OFR2 run on Al8NiCoPt2Ru4 (space group I4/mmm) (remark: doubtful: it includes the strain energy of another functional's geometry) finished: mixing enthalpy with respect to P4/mmm Ru2PtCoAl4 and P4/mmm Ru2PtNiAl4 = -5.187 meV atom⁻¹